Calculated properties

Within DFT (LDA), polar orthorhombic HfO2 (space group Pca2_1) with 3.12% of the cations replaced by Si and 3.12% by Ti (stress-free, one Hf30SiTiO64 SQS, monodomain, 1 = long axis, 3 = polarization direction with fluorite as the nonpolar reference) (remark: not checked against measurements) is found to have a piezoelectric constant d33 of -2.2 pm/V, a piezoelectric constant d31 of -4.5 pm/V, a piezoelectric constant d32 of -2.1 pm/V, a piezoelectric constant d15 of -5.5 pm/V, a piezoelectric constant d24 of 12.3 pm/V and a piezoelectric constant d33,f of a clamped film (along c) of -4.11 pm/V. Bis(ethylcyclopentadienyl)ruthenium adsorbed on a full inhibitor layer of chlorotrimethylsilane (bound by SiMe3Cl → SiC3H9* + Cl*; 2.2 per nm²), less one molecule per cell, on clean TiN(100) (1.78 nm² supercell) was studied in transition-state theory on optB88-vdW//r2SCAN+rVV10 (remark: not checked against measurements; with estimated vibrations), where its Arrhenius activation energy of molecular desorption (250 °C) equals 1.58 eV, its log10 of the rate constant of molecular desorption in s⁻¹ (150 °C) equals -0.6, its log10 of the rate constant of molecular desorption in s⁻¹ (250 °C) equals 3.0 and its log10 of the rate constant of molecular desorption in s⁻¹ (350 °C) equals 5.5. Within DFT-r2SCAN, an O vacancy (charge +1; the missing O was bonded to 1 In, 1 Ga and 2 Zn; nearest metals Zn at 1.8 Å, Ga at 1.9 Å, In at 2.2 Å, Zn at 2.4 Å and In at 3.4 Å) in amorphous In-Ga-Zn oxide (In:Ga:Zn = 1:1:2) (remark: not checked against measurements; a learned potential made the glass; it may ionize in a larger cell; this form is never the stable one in HSE06) is found to have a standard deviation of the whole ESR pattern from In, Ga and H hyperfine splittings of 43.5 mT, a standard deviation of the whole ESR pattern from In, Ga and H hyperfine splittings (without the nucleus that adds most) of 22.0 mT and a participation ratio of the spin (as a share of a cell of about 160 atoms) of 0.069. Within ωB97M-V without VV10//ωB97X-D3(BJ), gaseous HfCp2(OH)2 (name: bis(cyclopentadienyl)dihydroxohafnium) is found to have a dipole moment of 1.26 D. anatase-type TiO2 containing 1 titanium vacancy and 4 O-site F for every 8 formula units (lowest-energy configuration found, zero stress, space group P2) was studied in r2SCAN+rVV10 (remark: not checked against measurements), where its mean bond length of Ti equals 1.927 Å, its shortest bond of Ti equals 1.804 Å, its effective coordination number of Ti equals 5.7, its largest displacement of Ti from its ideal site equals 0.14 Å, its largest displacement of O from its ideal site equals 0.07 Å and its largest displacement of F from its ideal site equals 0.27 Å. Within B3LYP-D4/C-PCM, the second intermediate in the aqueous cleavage of the Si-O bond of Si(OH)3-OAl(OH)3⁻ (a cluster model of a silicate of Al) by HF2⁻ (3 further explicit waters, etchant at 1 mol/L, associative path; at this point: adduct) (remark: continuum solvation is poor at so high a charge) is found to have a Si-O distance (bond to the leaving group) of 1.863 Å, a Si-F distance (new bond) of 1.718 Å and an angle between the new bond and the bond to the leaving group of 177 degrees. A surface O atom (bonded to Ir, and to Hf of the adsorbate; 0.8 Å above the adsorbate-free surface's top heavy atom) beside reacted HfI4 (split into HfI3 (on Ir and O) and I (on Ir)) on p(2×2)-O/Ir(111) (0.25 ML, fcc hollow) (θ = 0.98 nm⁻²) was studied in r2SCAN+rVV10 (remark: other products may be lower), where its bond length O-Ir equals 2.03 Å and its bond length O-Hf (to the adsorbate) equals 1.89 Å. Within HSE06 on r2SCAN geometries, an H atom (neighbours Ga at 1.76 Å (which has 4 O), In at 1.98 Å (4 O); nearest O at 2.47 and 2.53 Å) at interstitial H (charge -1; as H on metal; nearest metals Ga at 1.8 Å, In at 2.0 Å, In at 2.7 Å, In at 3.1 Å and In at 3.4 Å) in a-In-Ga-O (cation ratio In:Ga = 1:1) (remark: such values missed their lab check, which had only other elements; a learned potential made the glass; usually not the lowest form at this charge; includes a lasting rearrangement of the glass) is found to have a quadrupole coupling C_Q of ²H of 0.069 MHz and a field-gradient asymmetry η of 0.04. An Al atom (bonded to 3 Cl, and to O of the surface) of intact adsorbed AlCl3 on O(2×2)/Ru(0001) surface with hcp-site O at 1/4 ML coverage (θ = 0.99 nm⁻²) was studied in r2SCAN on r2SCAN+rVV10 geometries, where its Bader charge of Al (ground state) equals 2.40 e, its Bader charge of Al (with the core hole, counting its charge) equals 2.60 e and its adsorbate's gain of Bader electrons with the core hole (which overstates the charge transfer) equals 0.42. Within r2SCAN+rVV10, a full inhibitor layer of butanethiol (bound by BuSH → C4H9S* + ½ H2) on clean Pt(111) surface (5.4 molecules per nm² in a 1.67 nm² surface cell) is found to have a mean length of the S-Pt bonds to the surface of 2.38 Å, a mean Bader charge of a molecule's largest adsorbed fragment of -0.05 e and a change in the cell's dipole moment from the uninhibited surface (positive if its positive end points outward) of 2.22 e Å. Within DFT-r2SCAN, an arsenic-on-gallium antisite complexed with an oxygen dopant on an arsenic site in cubic gallium monoarsenide (energetically preferred configuration in each charge state) is found to have a relaxation volume (charge -1, Fermi level at the valence band top) of -13.7 Å³, a relaxation volume (charge -1, Fermi level at the conduction band bottom) of -31.5 Å³, a slope of the formation energy with tensile biaxial strain in the (001) plane (charge -1, Fermi level at the valence band top, minimum over orientations) of 15 meV/%, a slope of the formation energy with tensile biaxial strain in the (001) plane (charge -1, Fermi level at the valence band top, maximum over orientations) of 184 meV/%, a slope of the formation energy with tensile strain under uniaxial stress along [110] (charge -1, Fermi level at the valence band top, minimum over orientations) of -18 meV/% and a slope of the formation energy with tensile strain under uniaxial stress along [110] (charge -1, Fermi level at the valence band top, maximum over orientations) of 141 meV/%. Within DFT-HSE06, Li2PdH2 (lithium palladium hydride) (I4/mmm) (at the r2SCAN equilibrium geometry) is found to have a mean Fermi velocity of 8.68 ×10⁵ m/s. Pd(111) was studied in RPBE (remark: the slab's magnetism may be an artefact), where its work function equals 5.04 eV. Within scalar-relativistic LDA, an isolated Ta⁰–Re⁰ atom pair (head-on approach along the lowest potential curve found, at the stated c.m. energy) (remark: not checked against measurements; lacks spin-orbit coupling, which matters here) is found to have a distance of closest approach (at 1 eV) of 1.619 Å, a distance of closest approach (at 3 eV) of 1.587 Å, a distance of closest approach (at 10 eV) of 1.507 Å, a distance of closest approach (at 30 eV) of 1.375 Å and a distance of closest approach (at 100 eV) of 1.177 Å. The removal of one surface atom as SiF4(g) on Si(110) with one H on every top Si atom after H→F exchange of 4.8 per nm² (1.25 nm² surface cell) was studied in RPBE//r2SCAN+rVV10 (remark: not checked against measurements; an upper bound), where its removal energy (at the easiest site found, with any ligands taken from the surface) equals 3.51 eV. Tetrakis(dimethylamido)titanium adsorbed on a full inhibitor layer of acetic acid (bound by AcOH + NH2* → C2H3O2* + NH3; 4.3 per nm²) on non-crystalline Si3N4 with 4.3 surface NH2 and 4.3 surface NH per square nanometer (1.16 nm² supercell) was studied in transition-state theory on rev-vdW-DF2//r2SCAN+rVV10 (remark: not checked against measurements; one patch of a glass that a learned potential made; the slab has a lower form; with estimated vibrations), where its Arrhenius activation energy of molecular desorption (250 °C) equals 0.61 eV, its log10 of the rate constant of molecular desorption in s⁻¹ (150 °C) equals 11.5 and its log10 of the rate constant of molecular desorption in s⁻¹ (250 °C) equals 12.9. An inhibitor layer of (diethylamino)trimethylsilane (bound by SiMe3(NEt2) → SiC7H18N* + ½ H2) on bare W(110) (1.48 nm² cell) was studied in r2SCAN+rVV10 (remark: this method missed its lab check on layers' densities and losses; its electronic state is in doubt), where its reaction energy per added molecule (from 2 to 2.7 per nm²) equals 0.30 eV. Within r2SCAN-D4//ωB97X-D3(BJ), the gas-phase dissociative ionization e⁻ + TaO(OMe) → Ta(OMe)⁺ + O + 2 e⁻ (remark: not checked against measurements; a ground state's spin is unsure) is found to have a thermochemical threshold energy at 0 K of 14.72 eV. Within r2SCAN+rVV10, an isolated Se atom on suspended pristine monolayer h-BN (at the saddle point for passage through the sheet) (remark: bonds of the sheet break open; within the noise) is found to have a harmonic wavenumber of the guest with the sheet held still (3rd highest mode, negative if imaginary) of -88 cm-1. The reaction O-H* + IMe → O* and (IMe·H)* (IMe = 1,3-dimethylimidazol-2-ylidene) on methylated amorphous SiO2 (a model of SiOCH), with 2.8 Si-CH3 and 1.4 OH per nm² (1.45 nm² cell) was studied in rev-vdW-DF2//r2SCAN+rVV10 (remark: not checked against measurements; one patch of a glass that a learned potential made; the slab may have a lower form), where its reaction energy (from the separated reactants to the adsorbed products) equals -1.41 eV. tailed-C7 adsorbed on Mo(321) (tailed-C7: a ring of six bare carbon atoms with a seventh on it) was studied in RPBE//rev-vdW-DF2 (remark: the same calculation in rev-vdW-DF2 missed its lab check), where its formation energy (against CH4(g) and H2(g)) equals 11.23 eV. copper (Cu) (Fm-3m) (under uniaxial tension along [110], all other stress components relaxed) was studied in DFT-r2SCAN, where its true tensile stress (at 1% tensile strain) equals 1.46 GPa, its true tensile stress (at 2.5% tensile strain) equals 3.15 GPa, its true tensile stress (at 5% tensile strain) equals 4.94 GPa, its true tensile stress (at 6.2% tensile strain) equals 5.30 GPa, its true tensile stress (at 7.5% tensile strain) equals 5.41 GPa and its true tensile stress (at 8.8% tensile strain) equals 5.25 GPa. Within DFT-r2SCAN, an In atom (with a share of the trapped electrons; neighbours O at 2.11, 2.26 and 2.28 Å; nearest metal In at 3.06 Å; 1.67 Å from the defect) at an O vacancy (charge 0; the missing O was bonded to 4 In; nearest metals In at 1.7 Å, In at 2.2 Å, In at 2.3 Å, In at 2.6 Å and Zn at 3.1 Å) in amorphous In-Zn oxide (In:Zn = 1:1) (remark: a learned potential made the glass; includes a lasting rearrangement of the glass) is found to have a gain of s electrons in the atom's sphere (relative to the same atom without the defect) of 0.20. Within HSE06 on r2SCAN geometries, an O atom (bonded to 2 Ga at 1.79 to 1.80 Å) in low-density non-crystalline InGaZnO4 (mass density 5.53 g/cm³) (quenched structure 3, no defects) (remark: such values missed their lab check; a learned potential made the glass) is found to have a quadrupole coupling C_Q of ¹⁷O of -6.50 MHz. A Ga atom (with a share of the trapped electrons; neighbours O at 1.91, 1.92 and 1.94 Å; nearest metal Ga at 2.40 Å; 2.02 Å from the defect) at an O vacancy holding one H (charge -1; as H on metal; the missing O was bonded to 2 Ga and 1 Zn; nearest metals Ga at 1.3 Å, Ga at 2.0 Å, Zn at 2.1 Å, Ga at 3.1 Å and Ga at 3.3 Å) in amorphous Ga-Zn oxide (Ga:Zn = 2:1) was studied in r2SCAN ΔSCF (remark: not checked against measurements; a learned potential made the glass; metals trap two of the electrons, and in HSE06 such forms are almost never as stable as charge +1; without the cell's charged background, about 0.2 eV higher per unit of positive charge), where its core-level Ga 2p binding-energy shift (relative to its element's mean in the defect-free film) equals -0.20 eV. Within CCSD(T) with measured sublimation enthalpies and rev-vdW-DF2's formation energy of the solid, the reaction 3 IrCp(CO)2(g) + 10 SiH2I2(g) → Ir3Si5(s) + 3 CpH(g) + 5 SiI4(g) + 6 CO(g) + 17/2 H2(g) is found to have a reaction enthalpy at 298 K of -3.22 eV. Within r2SCAN-D4/SMD//B3LYP-D4, the aqueous reaction H2O + [BF(OH)2(OSiH3)]⁻ → [BF(OH)3]⁻ + SiH3(OH) (undissociated molecules at 1 mol/L in pure water, no explicit solvent) (remark: checked against only a few measurements) is found to have a Gibbs energy of reaction at 25 °C of 7.7 kJ/mol. the gas-phase reaction Hhfac → hfac + H (Hhfac: hexafluoroacetylacetone (enol), hfac: hexafluoroacetylacetonate) was studied in PBE0-D3(BJ) (remark: not checked against measurements), where its reaction enthalpy at 298 K equals 411.4 kJ/mol and its reaction entropy at 298 K and 1 bar equals 129 J/(mol K). gaseous BH2(tBu) (name: (tert-butyl)borane) was studied in ωB97M-V//ωB97X-D3(BJ), where its change in the cation's energy on relaxing from the neutral's geometry (the cation is rearranged) equals -1.19 eV. Within ωB97M-V/SMD//B3LYP-D4, the aqueous cleavage of the Si-O bond of Si(OSiH3)(OH)F-OSiH3 (a cluster model of SiO2) by HF2⁻ (3 further explicit waters, etchant at 1 mol/L, associative path) (remark: this method missed its lab check) is found to have a gas-phase electronic part of the Gibbs energy barrier at 25 °C of -85.2 kJ/mol, a continuum solvation part of the Gibbs energy barrier at 25 °C of 55.7 kJ/mol, a zero-point part of the Gibbs energy barrier at 25 °C of 14.1 kJ/mol, a thermal enthalpy part of the Gibbs energy barrier at 25 °C of -2.0 kJ/mol and an entropic (-TΔS) part of the Gibbs energy barrier at 25 °C of 59.5 kJ/mol. Within r2SCAN+rVV10//rev-vdW-DF2, the HCHO* → CH2* + O* step on the Al-terminated γ-TiAl(110) slab (remark: the same calculation in rev-vdW-DF2 missed its lab check; a structure isn't fully relaxed; the energy of spin polarization is rev-vdW-DF2's; the slab's lower magnetic state isn't used) is found to have an activation barrier from the adsorbed reactant of 0.74 eV and an energy of the transition state relative to the gas-phase reactant of -1.53 eV. the reaction Al(CH3)3Cl* → Al(CH3)2Cl* + CH3* on Al/Sc-terminated Al3Sc(111) was studied in r2SCAN+rVV10//rev-vdW-DF2 (remark: the same calculation in rev-vdW-DF2 missed its lab check; an adsorbate has partly split), where its activation barrier from the adsorbed reactant equals 0.49 eV.